compound; case; method; remark; result
O vacancy with added F near the amorphous Al2O3/amorphous SiO2 interface; 2.6 Å into the amorphous Al2O3 from interface 1; r²SCAN; "one site in one model; the glass itself may hold the carrier; includes a wider rearrangement of the stack; the same calculation in HSE06 missed its lab check"; transition level above valence band of amorphous Al2O3 (+1/-1) 3.79 eV
O vacancy near the interface between amorphous Al2O3 and bixbyite In2O3(001), Al2O3 on top; 4.8 Å into the bixbyite In2O3 from interface 2, at a site bonded to 4 In; HSE; "one site in one model; not converged with the cell's size; this method missed its lab check"; "transition level above valence band of amorphous Al2O3 (+1/0) 2.05 eV; transition level below conduction band of amorphous Al2O3 (+1/0) 3.39 eV"
O vacancy near the Al2O3/In-terminated InAs(001) interface; 1.1 Å into the amorphous Al2O3 from interface 2, the lower cation-terminated (001) face of InAs against Al2O3, at a site bonded to 2 Al + 1 In; HSE; "one site in one model; one charge is only metastable; not converged with the cell's size; a lower structure may be missing; this method missed its lab check"; "transition level above valence band of amorphous Al2O3 (+2/0) 2.70 eV; transition level below conduction band of amorphous Al2O3 (+2/0) 2.74 eV"
substitutional As on the Ga site near the interface of Al2O3 on In0.5Ga0.5As(110); 5.0 Å into the In0.5Ga0.5As from interface 2, the lower (110) face of In0.5Ga0.5As against Al2O3, at a site bonded to 4 As; HSE; "one site in one model; this method missed its lab check"; "transition level above valence band of amorphous Al2O3 (+1/0) 3.74 eV; transition level below conduction band of amorphous Al2O3 (+1/0) 1.70 eV"
N-on-O substitutional defect near the amorphous Al2O3/amorphous InGa3Zn2O8 heterointerface; 6.3 Å into the amorphous InGa3Zn2O8 from interface 1, at a site bonded to 1 Ga + 2 In + 1 Zn; HSE; "one site in one model; the glass itself may hold the carrier; includes a wider rearrangement of the stack; not converged with the cell's size; an unsure charge correction; this method missed its lab check"; "transition level above valence band of amorphous Al2O3 (+3/-1) 2.17 eV; transition level below conduction band of amorphous Al2O3 (+3/-1) 3.27 eV"
N-on-O substitutional defect near the amorphous Al2O3/amorphous InGaZn4O7 heterointerface; 0.3 Å into the amorphous Al2O3 from interface 1, at a site bonded to 1 Al + 1 Ga + 2 Zn; HSE; "one site in one model; includes a wider rearrangement of the stack; not converged with the cell's size; this method missed its lab check"; "transition level above valence band of amorphous Al2O3 (+2/+1) 1.12 eV; transition level below conduction band of amorphous Al2O3 (+2/+1) 4.32 eV"